Relaxed structures from a DFT study of the gas-phase insertion AlH(CH3)2 + GeH2 → AlH(GeH2CH3)(CH3)

They can include metastable forms and fragments. Learned potentials proposed many of the starting structures.

A free molecule (1 Al, 2 C, 1 Ge and 9 H atoms, singlet), relaxed in ωB97X-D3(BJ):
13
pbc="F F F"
Al 0.491 1.258 0.882
C 1.516 1.659 -0.73
H 1.356 2.702 -1.055
H 1.28 0.997 -1.578
H 2.598 1.565 -0.525
C -0.967 -1.782 -0.652
H -1.3 -1.175 -1.507
H 0.049 -2.146 -0.865
H -1.636 -2.651 -0.562
Ge -0.982 -0.713 0.996
H -0.585 -1.639 2.17
H -2.445 -0.299 1.283
H 0.624 2.223 2.141

The reactants' complex (1 Al, 2 C, 1 Ge and 9 H atoms, singlet), relaxed in ωB97X-D3(BJ):
13
pbc="F F F"
Al 0.082 -0.031 -0.047
C 1.587 1.028 -0.685
H 2.073 1.572 0.143
H 1.259 1.788 -1.415
H 2.358 0.41 -1.174
C -1.478 0.684 0.868
H -1.183 1.215 1.79
H -2.001 1.419 0.232
H -2.202 -0.098 1.145
H -0.27 -1.23 -1.321
Ge 0.204 -2.646 -0.476
H 0.773 -1.509 0.676
H -1.201 -2.601 0.264
